DFT results

A neutral Pt vacancy (next to 4 Si, 3 Ti and 1 Zr) in ZrTiPt2Si2 (space group R3m) (24-atom cell) was studied in DD-RSH-CAM, where its computed widest gap near the Fermi level equals 0.910 eV and its computed gap between filled and empty levels equals 0.910 eV. Strontium on the potassium site (Sr$_{K}$) in KTiF$_2$Cl$_2$ (space group No. 123) (1 in 4) was studied in HSE06, where its density of states within about 0.4 eV of the Fermi level equals 0.137 states/eV per atom, its spin polarisation near the Fermi level equals 100 %, its net spin moment of the cell equals 5 μB and its largest spin moment on one atom equals 0.952 μB. Within optB88-vdW, zirconium on the scandium site (Zr$_{Sc}$) (next to 1 C, 1 N and 4 O) in Sc$_4$CNO$_2$ (space group No. 139) (1 in 16) is found to have a density of states within about 0.4 eV of the Fermi level of 0.217 states/eV per atom. Within GGA-PBEsol, Y$_4$ScSb$_5$ (space group No. 87) is found to have a density of states within about 0.2 eV of the Fermi level of 0.161 states/eV per atom, a shear modulus (Hill average) of 37.01 GPa, a Young's modulus (Hill average) of 93.69 GPa, an elastic constant C11 of 145.8 GPa, an elastic constant C12 of 36.16 GPa and an elastic constant C13 of 18.32 GPa.